Formula & System & Method & Remark & Result \\
\hline
polar orthorhombic (Pca21) HfO2 with Gd on 6.25% of the cation sites and compensating vacancies on 1.56% of the O sites & (111) film at 0% biaxial strain, one quasi-random Hf30Gd2O63 cell & LDA & not checked against measurements & mean static dielectric constant at fixed strain 21.4; out-of-plane static dielectric constant at fixed strain 21.3; average high-frequency dielectric constant ε$_{∞}$ 5.11; static relative permittivity ε$_{r}$ along the long axis a at constant strain 19.0; static relative permittivity ε$_{r}$ along the b axis at constant strain 23.2; static dielectric constant parallel to the polarization axis c at constant strain 22.1 \\
tetragonal (P42/nmc) ZrO2 with Ce on 25% of the cation sites & stress-free, one quasi-random Zr24Ce8O64 cell & LDA & the same calculation in r2SCAN+rVV10 missed its lab check & mean static dielectric constant at fixed strain 37.3; smallest principal static relative permittivity, strain-clamped 26.1; intermediate principal static κ at fixed strain 41.2; largest principal static dielectric constant at fixed strain 44.7 \\
monoclinic (P21/c) HfO2 with Gd on 6.25% of the cation sites and Ta on 6.25% of the cation sites & stress-free, one quasi-random Hf28Gd2Ta2O64 cell & r2SCAN+rVV10 & - & mean static dielectric constant at fixed strain 18.0; smallest principal static relative permittivity, strain-clamped 14.6; intermediate principal static κ at fixed strain 19.0; largest principal static dielectric constant at fixed strain 20.6 \\
Al,W-codoped polar orthorhombic Hf$_{0.5}$Zr$_{0.5}$O$_{2}$ (Pca2₁) with 6.25% Al and 3.12% W on the cation sites & stress-free, one quasi-random Zr15Hf14Al2WO64 cell & LDA & - & mean static dielectric constant at fixed strain 23.6; static relative permittivity ε$_{r}$ along the long axis a at constant strain 19.8; static relative permittivity ε$_{r}$ along the b axis at constant strain 25.9; static dielectric constant parallel to the polarization axis c at constant strain 25.1 \\
t-phase Hf$_{0.5}$Zr$_{0.5}$O$_{2}$ (P42/nmc) with 6.25% Ga (cation-site basis) and 1.56% compensating O vacancies (O-site basis) & clamped to the polar phase's (111) plane at -2% biaxial strain, in its own lowest orientation, one quasi-random Hf15Zr15Ga2O63 cell & r2SCAN+rVV10 & this method missed its lab check; the tetragonal cell is distorted, and is tetragonal only on average; the cell is held, and may deform if free & mean static dielectric constant at fixed strain 34.8; static relative permittivity perpendicular to the film plane, strain held fixed, 4-fold axis inclined about 55° to the normal 39.9; smallest principal static relative permittivity, strain-clamped 18.7; intermediate principal static κ at fixed strain 38.4; largest principal static dielectric constant at fixed strain 47.4 \\
monoclinic (P21/c) HfO2 with Sr on 6.25% of the cation sites and compensating vacancies on 3.12% of the O sites & clamped to the polar phase's (001) plane at +2% biaxial strain, in its own lowest orientation, one quasi-random Hf30Sr2O62 cell & r²SCAN & not checked against measurements & mean static dielectric constant at fixed strain 18.1; static permittivity normal to the film at fixed strain, with its long axis in the film's plane and its twofold axis in the film's plane 19.7; average high-frequency dielectric constant ε$_{∞}$ 4.42; smallest principal static relative permittivity, strain-clamped 15.7; intermediate principal static κ at fixed strain 18.6; largest principal static dielectric constant at fixed strain 19.9 \\
perovskite cell of 8 SrTiO$_{3}$ units with 4 of its strontium atoms replaced by barium & one quasi-random cell, (001) film clamped to the lattice of LaNiO3, space group P42mc, pseudocubic axes a ≤ b, single domain at 0 K and fixed strain & LDA & the same calculation in r2SCAN+rVV10 missed its lab check; functionals give different forms of the perovskite cell; for one orientation of the dopants; the cell is polar, so this may be a frozen ferroelectric's response; omits the quantum motion that keeps real SrTiO3 non-polar & average total (electronic + ionic) dielectric constant 36.3; out-of-plane static dielectric constant 21.1; static dielectric constant ε$_{0}$ in the a direction 43.9; static dielectric constant along b 43.9; static ε$_{r}$ along c 21.1 \\
gadolinium and germanium co-doped monoclinic Hf$_{0.5}$Zr$_{0.5}$O$_{2}$ (P21/c) on 12.5% and 6.25% of cation sites respectively, with 3.12% of O sites vacant for charge compensation & stress-free, one quasi-random Hf13Zr13Gd4Ge2O62 cell & GGA-PBEsol & the cell is held, and may deform if free & mean static dielectric constant at fixed strain 19.0; smallest principal static relative permittivity, strain-clamped 16.1; intermediate principal static κ at fixed strain 19.7; largest principal static dielectric constant at fixed strain 21.1 \\
polar o-ZrO$_{2}$ with 6.25% of the cations replaced by In and 1.56% of the O sites left vacant as compensation & (001) film at 0% biaxial strain, one quasi-random Zr30In2O63 cell & r²SCAN & not checked against measurements & mean static dielectric constant at fixed strain 25.4; out-of-plane static dielectric constant at fixed strain 28.1; average high-frequency dielectric constant ε$_{∞}$ 4.98; static relative permittivity ε$_{r}$ along the long axis a at constant strain 21.3; static relative permittivity ε$_{r}$ along the b axis at constant strain 26.8; static dielectric constant parallel to the polarization axis c at constant strain 28.1 \\
tetragonal (P42/nmc) HfO2 & stress-free & r2SCAN+rVV10 & this method missed its lab check; functionals disagree widely & mean static dielectric constant at fixed strain 79.6; smallest principal static relative permittivity, strain-clamped 16.8; intermediate principal static κ at fixed strain 109.0; largest principal static dielectric constant at fixed strain 113.0 \\
t-phase HfO$_{2}$ (P42/nmc) with 12.5% Lu (cation-site basis) and 3.12% compensating O vacancies (O-site basis) & stress-free, one quasi-random Hf28Lu4O62 cell & r²SCAN & the same calculation in r2SCAN+rVV10 missed its lab check; the tetragonal cell is distorted, and is tetragonal only on average & mean static dielectric constant at fixed strain 24.7; smallest principal static relative permittivity, strain-clamped 23.0; intermediate principal static κ at fixed strain 24.8; largest principal static dielectric constant at fixed strain 26.2 \\
tetragonal (P42/nmc) HfO2 with Si on 6.25% of the cation sites & clamped to the polar phase's (111) plane at -3% biaxial strain, in its own lowest orientation, one quasi-random Hf30Si2O64 cell & r²SCAN & the same calculation in r2SCAN+rVV10 missed its lab check; the tetragonal cell is distorted, and is tetragonal only on average & mean static dielectric constant at fixed strain 21.8; static relative permittivity perpendicular to the film plane, strain held fixed, 4-fold axis inclined about 55° to the normal 18.8; smallest principal static relative permittivity, strain-clamped 17.6; intermediate principal static κ at fixed strain 19.2; largest principal static dielectric constant at fixed strain 28.6 \\
Y-substituted m-phase HfO$_{2}$ (P21/c) with an Y cation fraction of 6.25% and a compensating O-vacancy fraction of 1.56% & clamped to the polar phase's (001) plane at -1% biaxial strain, in its own lowest orientation, one quasi-random Hf30Y2O63 cell & GGA-PBEsol & not checked against measurements & mean static dielectric constant at fixed strain 17.6; static relative permittivity perpendicular to the film plane, strain held fixed, long axis along the normal and twofold axis lying in the plane 15.1; average high-frequency dielectric constant ε$_{∞}$ 4.92; smallest principal static relative permittivity, strain-clamped 14.8; intermediate principal static κ at fixed strain 18.6; largest principal static dielectric constant at fixed strain 19.3 \\
t-phase Hf$_{0.5}$Zr$_{0.5}$O$_{2}$ (P42/nmc) with 3.12% Ba (cation-site basis) and 1.56% compensating O vacancies (O-site basis) & clamped to the polar phase's (001) plane at -3% biaxial strain, in its own lowest orientation, one quasi-random Zr16Hf15BaO63 cell & LDA & the same calculation in r2SCAN+rVV10 missed its lab check; the tetragonal cell is distorted, and is tetragonal only on average & mean static dielectric constant at fixed strain 27.2; out-of-plane static k value at fixed strain (4-fold axis perpendicular to the film plane) 20.6; smallest principal static relative permittivity, strain-clamped 20.6; intermediate principal static κ at fixed strain 29.1; largest principal static dielectric constant at fixed strain 31.9 \\
t-phase Hf$_{0.5}$Zr$_{0.5}$O$_{2}$ (P42/nmc) with 6.25% Gd (cation-site basis) and 1.56% compensating O vacancies (O-site basis) & clamped to the polar phase's (001) plane at -3% biaxial strain, in its own lowest orientation, one quasi-random Hf15Zr15Gd2O63 cell & r²SCAN & the same calculation in r2SCAN+rVV10 missed its lab check & mean static dielectric constant at fixed strain 39.8; out-of-plane static k value at fixed strain (4-fold axis perpendicular to the film plane) 20.3; smallest principal static relative permittivity, strain-clamped 20.2; intermediate principal static κ at fixed strain 42.3; largest principal static dielectric constant at fixed strain 56.8 \\
Hf$_{0.5}$Zr$_{0.5}$O$_{2}$ in the tetragonal P42/nmc phase with 6.25% germanium substitution on the cation sublattice & clamped to the polar phase's (001) plane at +1% biaxial strain, in its own lowest orientation, one quasi-random Hf15Zr15Ge2O64 cell & r2SCAN+rVV10 & this method missed its lab check; the tetragonal cell is distorted, and is tetragonal only on average & mean static dielectric constant at fixed strain 33.4; out-of-plane static dielectric constant (constant strain, c axis in plane) 39.8; smallest principal static relative permittivity, strain-clamped 18.8; intermediate principal static κ at fixed strain 32.4; largest principal static dielectric constant at fixed strain 49.0 \\
Sr-substituted m-phase ZrO$_{2}$ (P21/c) with a Sr cation fraction of 3.12% and a compensating O-vacancy fraction of 1.56% & clamped to the polar phase's (111) plane at +2% biaxial strain, in its own lowest orientation, one quasi-random Zr31SrO63 cell & LDA & not checked against measurements & mean static dielectric constant at fixed strain 20.7; strain-clamped static relative permittivity normal to the film, long axis at about 55° and twofold axis at about 55° to the normal, which lies in the obtuse angle 21.5; average high-frequency dielectric constant ε$_{∞}$ 5.40; smallest principal static relative permittivity, strain-clamped 17.9; intermediate principal static κ at fixed strain 21.7; largest principal static dielectric constant at fixed strain 22.6 \\
polar o-ZrO$_{2}$ with 3.12% of the cations replaced by Be and 1.56% of the O sites left vacant as compensation & stress-free, one quasi-random Zr31BeO63 cell & LDA & - & mean static dielectric constant at fixed strain 27.1; static relative permittivity ε$_{r}$ along the long axis a at constant strain 22.0; static relative permittivity ε$_{r}$ along the b axis at constant strain 27.3; static dielectric constant parallel to the polarization axis c at constant strain 32.1 \\
polar o-ZrO$_{2}$ with 6.25% of the cations replaced by Sc and 1.56% of the O sites left vacant as compensation & (001) film at -3% biaxial strain, one quasi-random Zr30Sc2O63 cell & r²SCAN & not checked against measurements & mean static dielectric constant at fixed strain 23.5; out-of-plane static dielectric constant at fixed strain 27.4; average high-frequency dielectric constant ε$_{∞}$ 5.00; static relative permittivity ε$_{r}$ along the long axis a at constant strain 19.7; static relative permittivity ε$_{r}$ along the b axis at constant strain 23.3; static dielectric constant parallel to the polarization axis c at constant strain 27.4 \\
Hf$_{0.5}$Zr$_{0.5}$O$_{2}$:Ce (12.5 cat%) in the monoclinic P21/c phase & stress-free, one quasi-random Hf14Zr14Ce4O64 cell & LDA & - & mean static dielectric constant at fixed strain 20.1; smallest principal static relative permittivity, strain-clamped 17.0; intermediate principal static κ at fixed strain 20.6; largest principal static dielectric constant at fixed strain 22.8 \\
(In + Ta)-doped rutile TiO$_{2}$ (8-f.u. cell, Ti sites substituted with 2 In and 2 Ta) & lowest arrangement found, stress-free, space group Ima2, the ideal rutile cell's axes a ≤ b, single domain at 0 K and fixed strain & LDA & the same calculation in r2SCAN+rVV10 missed its lab check; undoped rutile TiO2 comes out much too soft & average total (electronic + ionic) dielectric constant 91.8; static dielectric constant ε$_{0}$ in the a direction 96.3; static dielectric constant along b 96.3; static ε$_{r}$ along c 82.9 \\
Hf$_{0.5}$Zr$_{0.5}$O$_{2}$:(Y,F) in the polar Pca2₁ phase, 6.25% cation-site Y and 3.12% anion-site F & stress-free, one quasi-random Hf15Zr15Y2O62F2 cell & r2SCAN+rVV10 & - & mean static dielectric constant at fixed strain 22.4; static relative permittivity ε$_{r}$ along the long axis a at constant strain 19.6; static relative permittivity ε$_{r}$ along the b axis at constant strain 23.8; static dielectric constant parallel to the polarization axis c at constant strain 23.7 \\
polar orthorhombic (Pca21) HfO2 with Gd on 6.25% of the cation sites, Si on 3.12% of the cation sites and compensating vacancies on 1.56% of the O sites & stress-free, one quasi-random Hf29Gd2SiO63 cell & r2SCAN+rVV10 & - & mean static dielectric constant at fixed strain 22.0; static relative permittivity ε$_{r}$ along the long axis a at constant strain 19.0; static relative permittivity ε$_{r}$ along the b axis at constant strain 23.3; static dielectric constant parallel to the polarization axis c at constant strain 23.8 \\
polar o-ZrO$_{2}$ with 6.25% of the cations replaced by Nd and 1.56% of the O sites left vacant as compensation & stress-free, one quasi-random Zr30Nd2O63 cell & GGA-PBEsol & - & mean static dielectric constant at fixed strain 27.2; static relative permittivity ε$_{r}$ along the long axis a at constant strain 22.9; static relative permittivity ε$_{r}$ along the b axis at constant strain 28.9; static dielectric constant parallel to the polarization axis c at constant strain 29.7 \\